Calculated properties

r2SCAN meta-GGA run on rhombohedral Ba2Sr5Ta4V2O21 (space group R32, No. 155) finished: strongest hopping in the frontier d bands = 0.284 eV, spread of the frontier d orbitals' levels = 0.04 eV, width W of the frontier d bands = 1.35 eV, dimensions in which the strong hoppings join the ions = 2
r2SCAN meta-GGA run on rhombohedral LiMoO3 (space group R3c, No. 161) finished: strongest hopping in the frontier d bands = 0.426 eV, spread of the frontier d orbitals' levels = 0.20 eV, width W of the frontier d bands = 3.34 eV, dimensions in which the strong hoppings join the ions = 3
r2SCAN meta-GGA run on CaMoO3 (space group Pbcm) finished: strongest hopping in the frontier d bands = 0.439 eV, spread of the frontier d orbitals' levels = 0.15 eV, width W of the frontier d bands = 3.15 eV, dimensions in which the strong hoppings join the ions = 3
r2SCAN meta-GGA run on cubic SrVO3 finished: strongest hopping in the frontier d bands = 0.264 eV, spread of the frontier d orbitals' levels = 0.00 eV, width W of the frontier d bands = 2.48 eV, dimensions in which the strong hoppings join the ions = 3
r2SCAN meta-GGA run on cubic AcRuO3 (space group Pm-3m, No. 221) finished: strongest hopping in the frontier d bands = 0.329 eV, spread of the frontier d orbitals' levels = 0.00 eV, width W of the frontier d bands = 3.21 eV, dimensions in which the strong hoppings join the ions = 3